Simulation summary

DFT (PBEsol) run on Ca2CdSe2F2 [P-4m2] finished: formation energy from the elements = -2.40 eV atom⁻¹
PET-OMAD-S (machine-learned potential) run on NaMg2InSe3S [Cm] finished: formation energy from the elements = -1.01 eV atom⁻¹
DFT (r2SCAN) run on Sr2LiSi [#38] finished: formation energy from the elements = -0.24 eV atom⁻¹
TM run on Sc4InAl [#187] finished: formation energy from the elements = -0.38 eV atom⁻¹
PET-OMAD-S (machine-learned potential) run on Ti3Mo2Zr3C8 [#156] finished: formation energy from the elements = -0.03 eV atom⁻¹
DFT (PBEsol) run on In2LuAlSe6 [#146] finished: formation energy from the elements = -0.85 eV atom⁻¹
DFT (r2SCAN) run on MoGeSi [#123] finished: formation energy from the elements = -0.26 eV atom⁻¹
r2SCAN+SOC run on BaAg2 [#191] finished: formation energy from the elements = -0.29 eV atom⁻¹